DFT results

formula; symmetry; functional; mean electronic dielectric constant ε∞; polarization-averaged long-wavelength refractive index
MgZn₂Al₃Sb₃Te₃; Cm; PBEsol; 9.883; 3.144